First-principles data

amorphous In3GaZn2O8 with an amorphous Al2O3 overlayer, O vacancy with added 2 H (charge +4; 2.0 Å into the amorphous In3GaZn2O8 from the interface; nearest its centre are H at 1.1 Å, O at 1.1 Å and H at 1.3 Å) in a stack | PBEsol on HSE06 geometries (remark: atoms' shifts narrowly missed their lab check; one small model of the interface; includes a wider rearrangement of the stack; the passivant doesn't stay bonded at the defect) | change in initial-state Zn 2p binding energy caused by the defect at one atom 3.5 Å from its centre: 0.76 eV | change in initial-state Al 2p binding energy caused by the defect at one atom 3.7 Å from its centre: 0.71 eV | change in initial-state O 1s binding energy caused by the defect at one atom 3.8 Å from its centre: 1.09 eV | change in initial-state In 3d binding energy caused by the defect at one atom 3.8 Å from its centre: 1.29 eV | change in initial-state O 1s binding energy caused by the defect at one atom 4.0 Å from its centre: 0.76 eV | change in initial-state Zn 2p binding energy caused by the defect at one atom 4.0 Å from its centre: 0.56 eV
amorphous gallium zinc oxide with an atomic Ga:Zn ratio of 2:1, O atom (neighbours Ga at 1.89 Å (which has 3 O), Ga at 1.92 Å (4 O), Ga at 1.92 Å (4 O); 2.55 Å from the defect) at an O vacancy (charge +1; the missing O was bonded to 2 Ga and 1 Zn; nearest metals Ga at 1.4 Å, Ga at 1.8 Å, Zn at 2.6 Å, Ga at 3.5 Å and Zn at 3.6 Å) | DFT-r2SCAN (remark: not checked against measurements; a learned potential made the glass; this form is never the stable one in HSE06) | ¹⁷O a_iso: -49.7 MHz | ¹⁷O HFC tensor principal value of least magnitude: -37.4 MHz | ¹⁷O hyperfine tensor eigenvalue of second-largest magnitude: -37.7 MHz | principal ¹⁷O hyperfine coupling constant of largest magnitude: -74.1 MHz
H2S adsorbed on α-cristobalite SiO2(101) with 4.9 F per nm², coverage 0.61 per nm², intact | rev-vdW-DF2//r2SCAN+rVV10 (remark: not checked against measurements) | binding energy to the surface (negative if bound): -0.21 eV
free-standing monolayer 1H-MoS2 with a 21.8°, S-S-bonded 5-7 tilt boundary and one adsorbed Al atom | r2SCAN+rVV10 (remark: this method missed its lab check; the highest hop lies on one face, not in the crossing) | relative energy of the permeation transition state (reference: isolated atom): -2.42 eV | energy at the through-sheet saddle point with respect to bulk aluminum: 1.31 eV | energy difference between the penetration transition state and an adatom on the pristine sheet, positive if the transition state is higher: -0.85 eV
Ru(0001), with a quarter layer of O in hcp hollows (2×2), I atom (bonded to Si) of intact adsorbed SiH2I2, coverage 0.99 per nm² | r2SCAN on r2SCAN+rVV10 geometries (remark: at best metastable, as a reacted form is lower; a charge-transfer final state, so the main line may lie higher) | QTAIM charge of I in the presence of the core hole, including the hole's charge: 0.03 e | screening electrons gained by the adsorbate with the core hole (Bader count, which overstates charge transfer): 0.59
gaseous AlMe(iPr)⁺, singlet, cation of: isopropyl(methyl)aluminium | ωB97X-D3(BJ) | zero-point energy EZP: 3.523 eV
adsorbed SiHCl2 on Si–Ti-terminated C54-TiSi2(131) (lattice constants ordered a < b < c) | RPBE//rev-vdW-DF2 (remark: the same calculation in rev-vdW-DF2 missed its lab check; some starts fell apart, so it may be short-lived) | energy of formation from HCl(g), SiH4(g) and H2(g): -2.38 eV
clean Mo(110), one impact of a neutral 25 eV F atom, incident at 90° to the surface plane, undeflected path 0.87 and 0.84 Å from Mo atoms at the top and 2.1 Å below it, respectively, target temperature 0 K, depth increasing inward from the highest host atom | r2SCAN molecular dynamics (remark: one trajectory, not a mean) | instantaneous penetration depth of the projectile at 0.5 fs: -2.91 Å | instantaneous penetration depth of the projectile at 4.3 fs: -2.28 Å | instantaneous penetration depth of the projectile at 7.9 fs: -1.65 Å | instantaneous penetration depth of the projectile at 11.8 fs: -1.03 Å | instantaneous penetration depth of the projectile at 13.2 fs: -0.86 Å | instantaneous penetration depth of the projectile at 17 fs: -0.63 Å